1. OH/H-terminated Si0.5Ge0.5(100) (Si-OH and Ge-H on every dimer, alternating from side to side along the row), reaction Ge-H* + MoOCl4 → Ge-MoOCl3* + HCl, simulation cell cross-section 1.22 nm²: r2SCAN+rVV10 (remark: this method missed its lab check on barriers; an electron probably moves on adsorption; one random arrangement of the alloy) reaction barrier from the adsorbed state 1.01 eV
2. monoclinic HfO2(001) (aminated, bridging NH2: 3.8 nm⁻², bridging OH: 3.8 nm⁻²), reaction HfCl4 → HfCl3* + Cl*, simulation cell cross-section 1.06 nm²: optB88-vdW//r2SCAN+rVV10 (remark: r2SCAN+rVV10 missed its lab check on barriers; a lower path may exist; the slab has a lower form) reaction barrier from the adsorbed state 1.65 eV, TS energy relative to separated reactants -0.51 eV
3. methylated amorphous SiO2 (a model of SiOCH), with 2.8 Si-CH3 and 1.4 OH per nm², carrying the product of O-H* + CoCp(CO)2 → O-Co(CO)2* + CpH, reaction Co(CO)2* + H2 → CoH(CO)2* + H* (with that H on an atom that held the fragment), simulation cell cross-section 1.45 nm²: rev-vdW-DF2//r2SCAN+rVV10 (remark: not checked against measurements; one patch of a glass that a learned potential made; the slab may have a lower form) reaction barrier from the adsorbed state 0.45 eV
4. amorphous Si3N4 with 4.3 NH2 and 4.3 NH per nm², reaction C4H11O3Si* + H2 → Si(nBu)(OH)3 + H* at a full inhibitor layer of butyltrihydroxysilane (bound by Si(nBu)(OH)3 + NH2* → SiC4H11O3* + NH3; 3.4 per nm²), 1.16 nm² cell: r2SCAN+rVV10 (remark: this method missed its lab check on layers' densities and losses; its edge-sharing tetrahedra may be unusually reactive; one patch of a glass that a learned potential made; the slab has a lower form) reaction barrier from the adsorbed state 2.85 eV, TS energy relative to separated reactants 2.81 eV, ΔE_rxn (separated reactants → adsorbed products) 1.27 eV, ΔE_rxn (separated reactants → separated products) 2.50 eV, by-product desorption energy 1.23 eV